| compound | symmetry | case | theory | result |
|---|---|---|---|---|
| Ag3ZrF7 | R3m | - | r2SCAN meta-GGA | median ħω of optical transitions 9.729 eV |
| NaBeAs | P6_3/mmc | -2% biaxial strain in the (10-10) plane | HSE12s | computed direct gap Eg,dir 2.262 eV |
| SiGeC2 | P3m1 | at 2 GPa | MS0 | V/N 11.0 Å³ per atom |
| Cd3Pb2Se3TeS | Cm | - | BEEF-vdW | computed E_gap 1.34 eV |
| Hf4CO2N | P4/mmm | - | DFT (PBEsol) | V/N 11.5 Å³ per atom |
| TiAuAg | I4mm | - | r2SCAN meta-GGA | V/N 16.9 Å³ per atom |
| MoTi2Se3Te3 | P3m1 | - | vdW-DF-cx | near-Fermi-level density of states (DOS, window half-width ≈ 0.2 eV) 0.407 states/eV per atom |
| PdCuGa2 | P4/mmm | - | r²SCAN+SOC | near-Fermi-level density of states (DOS, window half-width ≈ 0.2 eV) 0.286 states/eV per atom; mean Fermi speed 8.831 10⁵ m/s |
| Fe3Ir | P4/mmm | +1.2% biaxial strain in the (001) plane | r2SCAN meta-GGA | near-Fermi-level density of states (DOS, window half-width ≈ 0.2 eV) 0.373 states/eV per atom; mean Fermi speed 4.647 10⁵ m/s; spin polarization near EF -28.16 %; maximum site-projected spin moment 3.150 μB |
| LiAgCu4Ga2S8 | Amm2 | -2% biaxial strain in the (010) plane | PBEsol+DMFT | largest persistent d-electron local moment in the paramagnet 0.039 μB; largest instantaneous d-electron local moment 0.484 μB; ratio of the quasiparticle effective mass to the band mass 1.027 |
| Y2Cu2O5 | P42/m | - | PET-OMat-S (machine-learned potential) | c44 20.85 GPa; polycrystalline Poisson's ratio ν (Hill average) 0.358; vL (polycrystal) 5.853 km/s; aggregate shear-wave velocity VS 2.752 km/s; Debye temperature from elastic constants 402.0 K |
| Ba2PbMnO6 | P-3m1 | spins 120° spiral | LDA+U | maximum site-projected spin moment 3.023 μB |